With rev-vdW-DF2, we obtain for the band of the Si-H stretch of SiH bonded to three Si (3 modes per cell) at the reacting site after the step SiH2Cl2(g) → SiHCl2* + H* (at two bonded surface atoms (bare Si and bare Si)) on (110)-oriented silicon with hydrogen surface termination outside the reaction site (cell area 1.3 nm²) (remark: not checked against measurements; the product may have lower forms) an infrared intensity (per cell, field normal to the surface) of 15 km/mol.